Task: estimate the PBEsol+DMFT result for a neutral Al vacancy (8-fold site) in CrFe5Al4 (P4/mmm) (40-atom cell).
Answer: largest lasting moment of a d shell in the paramagnet 1.032 μB and largest instantaneous moment of a d shell 2.033 μB

Task: estimate the HSEsol result for the (001) surface of IrGe4 (Ccce) (11.4 Å film) (remark: doubtful: it includes the strain energy of another functional's geometry).
Answer: surface energy 1.37 J/m²

Q: What does PET-OMAD-S+D3(BJ) (machine-learned potential) give for the In_Zn defect in CaHf2N4Zn (Cmcm) (1 of 4 replaced)?
A: The substitution energy is 2.45 eV.

Q: What does DFT-LDA give for P substituting for N (site 4 of 5) in Al2B5N5As2 (R3m) (5% P)?
A: The density of states within about 0.4 eV of the Fermi level is 0.082 states/eV per atom.